Simulation summary

r2SCAN+rVV10 predicts that the band of the bend of OH bonded to Si (mixed with the motion of the slab's own bonds; Si-O stretch of OH bonded to Si; the lower in wavenumber of 2 such; 2 modes per cell) at the reacting site before the step O-HfCl3* + HCOOH → O-HfCl2(O2CH)* + HCl (earlier: HfCl4 binds at O-H and loses Cl as HCl) on (101)-oriented alpha-cristobalite SiO₂ with 4.9 Q3 Si-OH surface sites per nm² (1.6 nm² per periodic cell) (remark: less sure, as it couples to atoms that were held) has an assigned motion's contribution to the vibrational band of 65 %.
r2SCAN+rVV10 predicts that the band of the rock of CH3 bonded to C (mixed with the rock of CH3 bonded to N; rock of CH2 bonded to C and N; the higher in wavenumber of 2 such; one mode per cell) at the reacting site after the step Hf(NEtMe)4 → Hf(NEtMe)3* + NEtMe* on Si(100)-p(2×2) (clean, buckled dimers) (1.2 nm² per periodic cell) (remark: the product may have lower forms) has an assigned motion's contribution to the vibrational band of 24 %.
r2SCAN+rVV10 gives the band of the torsion of CH3 bonded to N (mixed with the skeletal bend at Ti bonded to three Ir and three N; 5 modes per cell) at the reacting site after the step Ti(NMe2)4 → Ti(NMe2)3* + NMe2* on uncovered (111) face of iridium (1.0 nm² per periodic cell) (remark: the product may have lower forms) an assigned motion's contribution to the vibrational band of 45 %.
r2SCAN+rVV10 predicts that the band of the Hf-O stretch of O bonded to two Hf and Ru (the lower in wavenumber of 2 such; one mode per cell) at the reacting site after the step O-H* + RuCp2 → O-Ru(C5H5)* + CpH on hydroxylated monoclinic HfO2(-111), with 2.3 terminal OH and 2.3 bridging OH per nm² (1.3 nm² cell) (remark: the product may have lower forms; less sure, as it couples to atoms that were held) has an assigned motion's contribution to the vibrational band of 20 %.
r2SCAN+rVV10 gives the band of the umbrella of CH3 bonded to C (mixed with the antisymmetric deformation of CH3 bonded to C; the higher in wavenumber of 2 such; one mode per cell) at the reacting site before the step Et* + H* → C2H6 (earlier: C2H6 dissociates at a bond to H) on uncovered (110) face of molybdenum (1.1 nm² per periodic cell) an assigned motion's contribution to the vibrational band of 47 %.